Computed values

- the gas-phase abstraction NbI5 + SiCl3 → NbI4 + SiCl3I: ωB97X-D3(BJ) distance between the Nb and I atoms of the reacting bond in the first reactant 2.60 Å, Mayer bond order of the reacting Nb-I bond in the first reactant 1.27, Hirshfeld charge q_Nb in reactant 1 0.46 e